DFT results

We ran r2SCAN+rVV10 with HSE06 band edges on the point defect Tl_i in DyTlSe2 (space group R-3m) (defect formation energy minimized over growth conditions) and found that its formation energy with Fermi level in mid gap is 2.14 eV.
We ran r2SCAN with HSE06 band edges on Al on Ga's site in Ga3AlN4 (space group Pm) (site 1b at 0.0 0.5 0.5, in the growth that favours it most) and found that its formation energy with Fermi level in mid gap is -0.09 eV.
We ran HSE06 on a random alloy of Bi0.75Sb0.25O2 (space group C2/c) and found that its computed band gap with spin-orbit coupling is 2.04 eV.
When the point defect Zr_Y in CuYSe2 (space group P2/m) (Wyckoff 1f, x = 0, y = 0.5, z = 0.5) is calculated with r2SCAN with HSE06 band edges, the unpaired electrons (charge +1) is 0.00 and the unpaired electrons (charge 0) is 1.
When the point defect F_O in Ho3LiGe2O8F2 (space group C2/c) (at (0.23, 0.41, 0.67), Wyckoff 8f, defect E_form minimized over allowed chemical potentials) is calculated with r2SCAN with HSE06 band edges, the formation energy with Fermi level at valence band top (charge +1) is -2.47 eV, the formation energy with Fermi level at valence band top (charge 0) is 2.12 eV and the formation energy with Fermi level at valence band top (charge -1) is 6.19 eV.
We ran r2SCAN with HSE06 band edges on the point defect V_Sn in AgSnO5P (space group C2/c) (in equilibrium with the host's decomposition products) (remark: further charges may be stable) and found that its formation energy with Fermi level in mid gap is 2.51 eV.
When the point defect V_Sr in NZP-type SrZr4P6O24 (defect formation energy minimized over growth conditions) is calculated with r2SCAN with HSE06 band edges (remark: further charges may be stable), the formation energy with Fermi level at valence band top (charge -1) is 3.93 eV and the formation energy with Fermi level at valence band top (charge -2) is 5.79 eV.
When CuCa2 (space group Pnma) is calculated with r2SCAN+rVV10, the volume is 30 Å³/atom.
We ran r2SCAN on Mn6Ge2B (10-10) (space group P-62m) (Mn termination above Ge) and found that its tensile surface stress averaged over directions is 1.1 N/m.
When a randomly mixed alloy of YSi0.5Ge0.5 (space group Cmcm) is calculated with r2SCAN, the mixing energy is 4.9 meV/atom, the interaction parameter is 0.039 eV per shared site, the density is 5.21 g/cm³ and the volume above Vegard's law is -0.1 %.
We ran r2SCAN with HSE06 band edges on the point defect Al_Ge in CuY3GeSe7 (space group P63) and found that its transition level above valence band (0/-1) is 0.04 eV and its transition level below conduction band (0/-1) is 2.02 eV.
We ran r2SCAN on GeSi64 (111) (space group P-43m) (Ge termination above 16 Si) and found that its work function is 4.7 eV.